InAl3Bi3As (R3m)
functional: DFT-r2SCAN
bulk modulus: 47 GPa

CaNd3Te4 (I4/mmm)
functional: DFT-r2SCAN
bulk modulus: 57 GPa